Relaxed structures from a DFT study of the reaction O-H* + O-Ti(NEtMe)3* → (O)2Ti(NEtMe)2* + HNEtMe (later ligand exchange; following O-H* + Ti(NEtMe)4 → O-Ti(NEtMe)3* + HNEtMe; the grafted Ti is bonded to one O of the surface) on hydroxylated anatase TiO2(001), with 4.7 terminal OH per nm²

They can include metastable forms and reference structures, such as a clean host or a free molecule. Learned potentials proposed many of the starting structures, and made any amorphous part.

A slab (C6H26N2O78Ti37), relaxed in r2SCAN+rVV10 with the first 63 atoms held:
149
Lattice="11.3252 0 0 0 11.3252 0 0 0 30" pbc="T T F"
H 8.209 0.358 6
H 1.219 0.565 6.51
H 5.074 3.08 6.616
O 7.602 0.597 6.709
H 11.316 2.146 6.725
O 0.296 0.587 6.818
O 3.492 0.589 6.821
H 3.692 1.567 6.768
H 7.426 2.144 6.76
O 11.254 3.138 6.788
O 4.137 3.077 6.883
O 7.269 3.125 6.881
O 0.017 5.879 7.621
O 3.733 5.895 7.627
O 7.56 5.909 7.598
O 11.28 9.149 7.622
O 3.805 9.166 7.598
O 7.571 9.197 7.658
Ti 11.31 4.165 8.206
Ti 3.755 10.856 8.22
Ti 7.536 10.867 8.233
Ti 3.772 4.221 8.28
Ti 7.527 4.213 8.252
Ti 11.322 10.812 8.269
Ti -0.001 7.499 8.414
Ti 3.772 7.538 8.405
Ti 7.549 7.511 8.417
O 9.453 11.131 8.65
O 5.666 11.151 8.643
O 1.91 3.917 8.657
O 9.411 4.004 8.693
O 5.644 4.198 8.778
O 5.663 7.532 8.775
O 9.434 7.519 8.785
O 1.884 7.566 8.78
O 1.871 10.9 8.752
O 3.765 3.738 10.233
O 7.541 3.722 10.218
O 11.323 3.737 10.187
O 7.551 11.246 10.197
O 11.315 11.25 10.237
O 3.781 11.277 10.204
O 3.774 7.502 10.328
O 7.546 7.479 10.333
O 11.324 7.494 10.337
Ti 1.874 3.714 10.639
Ti 9.431 3.734 10.633
Ti 5.655 11.305 10.639
Ti 9.438 11.298 10.65
Ti 5.659 3.75 10.664
Ti 1.887 7.501 10.727
Ti 5.658 7.518 10.728
Ti 9.437 7.51 10.728
Ti 1.89 11.271 10.658
O 1.876 1.839 11.058
O 5.665 1.846 11.06
O 9.434 1.844 11.06
O 1.883 5.615 11.093
O 5.657 5.632 11.125
O 9.435 5.617 11.103
O 1.894 9.389 11.119
O 5.66 9.404 11.093
O 9.427 9.398 11.096
O 5.647 11.287 12.61
O 9.428 11.299 12.636
O 1.85 3.713 12.672
O 5.675 3.719 12.699
O 9.449 3.721 12.677
O 1.906 7.503 12.687
O 5.65 7.519 12.688
O 9.42 7.515 12.68
O 1.91 11.293 12.651
Ti 1.913 9.406 13.037
Ti 5.648 9.412 13.033
Ti 9.422 9.415 13.021
Ti 5.657 1.838 13.082
Ti 1.894 1.853 13.103
Ti 9.438 1.868 13.091
Ti 1.896 5.598 13.116
Ti 5.642 5.604 13.138
Ti 9.428 5.604 13.107
O 0.002 9.395 13.395
O 7.538 9.396 13.425
O 3.77 1.835 13.532
O 7.568 1.803 13.52
O 11.316 1.775 13.55
O 11.315 5.629 13.521
O 3.779 9.38 13.451
O 3.762 5.556 13.559
O 7.549 5.597 13.56
O 5.679 1.46 14.983
O 9.451 5.949 15.039
O 1.882 9.483 14.983
O 5.663 9.481 14.995
O 9.437 9.466 14.959
O 1.885 1.709 15.088
O 9.429 1.79 15.126
O 1.844 5.937 15.053
O 5.663 5.958 15.06
Ti 7.544 9.427 15.344
Ti 0 9.466 15.291
Ti 3.775 9.42 15.395
Ti 3.796 1.412 15.515
Ti 7.554 1.415 15.483
Ti 0.006 1.46 15.518
Ti 7.546 6.109 15.516
Ti 11.311 6.176 15.47
Ti 3.763 6.084 15.571
O 11.322 7.852 16.102
O 7.613 11.084 16.14
O 11.298 11.118 16.094
O 3.744 7.833 16.217
O 7.57 7.817 16.152
O 3.741 11.074 16.197
H 3.987 3.544 16.838
O 4.068 2.518 16.884
O 7.16 2.523 16.921
O 3.712 4.979 16.861
O 7.611 5.048 16.923
H 7.489 4.057 16.962
O 0.076 2.378 17.119
H 6.202 2.527 17.111
O 11.247 5.268 17.051
H 2.584 4.363 18.029
Ti 0.068 3.848 18.088
H 2.591 2.195 18.947
N 2.001 4.191 18.879
H 1.767 6.275 18.943
H 7.95 5.376 19.149
H 9.953 1.707 19.485
N 10.185 3.788 19.518
C 2.63 3.059 19.611
C 2.073 5.472 19.613
H 8.447 2.594 19.706
H 3.69 3.299 19.751
H 10.346 5.845 19.757
H 3.101 5.661 19.934
C 9.511 2.582 19.964
C 9.798 5.012 20.212
C 8.308 5.323 20.178
H 1.417 5.455 20.483
H 7.73 4.569 20.715
H 8.126 6.285 20.66
H 0.901 2.564 20.822
C 1.969 2.758 20.942
H 9.602 2.466 21.053
H 10.14 4.941 21.258
H 2.429 1.871 21.377
H 2.087 3.575 21.655

A slab (C6H26N2O78Ti37), relaxed in r2SCAN+rVV10 with the first 63 atoms held:
149
Lattice="11.3252 0 0 0 11.3252 0 0 0 30" pbc="T T F"
H 8.209 0.358 6
H 1.219 0.565 6.51
H 5.074 3.08 6.616
O 7.602 0.597 6.709
H 11.316 2.146 6.725
O 0.296 0.587 6.818
O 3.492 0.589 6.821
H 3.692 1.567 6.768
H 7.426 2.144 6.76
O 11.254 3.138 6.788
O 4.137 3.077 6.883
O 7.269 3.125 6.881
O 0.017 5.879 7.621
O 3.733 5.895 7.627
O 7.56 5.909 7.598
O 11.28 9.149 7.622
O 3.805 9.166 7.598
O 7.571 9.197 7.658
Ti 11.31 4.165 8.206
Ti 3.755 10.856 8.22
Ti 7.536 10.867 8.233
Ti 3.772 4.221 8.28
Ti 7.527 4.213 8.252
Ti 11.322 10.812 8.269
Ti -0.001 7.499 8.414
Ti 3.772 7.538 8.405
Ti 7.549 7.511 8.417
O 9.453 11.131 8.65
O 5.666 11.151 8.643
O 1.91 3.917 8.657
O 9.411 4.004 8.693
O 5.644 4.198 8.778
O 5.663 7.532 8.775
O 9.434 7.519 8.785
O 1.884 7.566 8.78
O 1.871 10.9 8.752
O 3.765 3.738 10.233
O 7.541 3.722 10.218
O 11.323 3.737 10.187
O 7.551 11.246 10.197
O 11.315 11.25 10.237
O 3.781 11.277 10.204
O 3.774 7.502 10.328
O 7.546 7.479 10.333
O 11.324 7.494 10.337
Ti 1.874 3.714 10.639
Ti 9.431 3.734 10.633
Ti 5.655 11.305 10.639
Ti 9.438 11.298 10.65
Ti 5.659 3.75 10.664
Ti 1.887 7.501 10.727
Ti 5.658 7.518 10.728
Ti 9.437 7.51 10.728
Ti 1.89 11.271 10.658
O 1.876 1.839 11.058
O 5.665 1.846 11.06
O 9.434 1.844 11.06
O 1.883 5.615 11.093
O 5.657 5.632 11.125
O 9.435 5.617 11.103
O 1.894 9.389 11.119
O 5.66 9.404 11.093
O 9.427 9.398 11.096
O 5.668 11.3 12.636
O 9.43 11.282 12.617
O 1.888 3.723 12.673
O 5.657 3.73 12.69
O 9.422 3.722 12.684
O 1.881 7.513 12.664
O 5.644 7.519 12.689
O 9.439 7.502 12.693
O 1.881 11.294 12.657
Ti 1.884 9.416 13.038
Ti 5.652 9.42 13.028
Ti 9.434 9.404 13.028
Ti 9.434 1.835 13.091
Ti 1.892 1.859 13.115
Ti 5.665 1.855 13.113
Ti 1.881 5.613 13.085
Ti 5.644 5.604 13.116
Ti 9.429 5.579 13.124
O 3.768 9.423 13.429
O 7.546 9.385 13.416
O 11.32 9.396 13.431
O 0.001 1.838 13.53
O 7.549 1.841 13.531
O 3.763 5.611 13.522
O 11.317 5.596 13.542
O 3.778 1.823 13.564
O 7.535 5.63 13.572
O 9.435 1.455 14.995
O 1.888 6.082 14.973
O 1.883 9.381 14.992
O 5.658 9.404 14.972
O 9.43 9.433 14.982
O 1.872 1.688 15.09
O 5.69 1.672 15.084
O 5.611 5.844 15.086
O 9.445 5.781 15.1
Ti 7.543 9.366 15.33
Ti 11.32 9.384 15.349
Ti 3.77 9.424 15.352
Ti 0.005 1.391 15.505
Ti 7.552 1.385 15.519
Ti 7.529 6.023 15.531
Ti 0.009 6.065 15.496
Ti 3.751 6.119 15.485
Ti 3.784 1.44 15.557
O 7.554 7.735 16.129
O 0.036 11.034 16.136
O 7.504 11.026 16.106
O 3.775 11.056 16.144
O 3.798 7.787 16.151
O 11.272 7.755 16.154
O 10.991 2.434 16.947
H 0.132 3.982 16.926
O 0.35 4.949 16.857
O 7.438 4.946 16.927
O 3.38 4.989 16.886
O 3.821 2.447 16.999
O 7.906 2.354 17.026
H 3.758 3.439 17.045
H 7.462 3.964 17.015
H 2.424 4.961 17.09
Ti 9.468 2.143 18.054
H 9.42 4.916 18.183
H 8.846 9.841 18.479
H 7.613 11.097 18.518
N 9.545 0.451 18.83
H 11.19 10.458 18.855
H 0.279 0.843 19
C 8.527 10.755 19.006
C 9.561 4.731 19.248
C 10.873 0.085 19.296
N 9.57 3.304 19.53
H 10.503 5.21 19.537
H 8.732 5.224 19.772
H 10.912 11.323 20.387
H 7.453 9.667 20.521
C 8.235 10.426 20.466
H 0.543 2.738 20.928
C 9.717 2.988 20.943
H 9.113 10.036 20.981
H 7.886 11.314 20.997
H 9.487 1.931 21.081
H 0.025 4.344 21.449
C 11.11 3.282 21.495
H 8.97 3.558 21.514
H 11.172 2.971 22.539
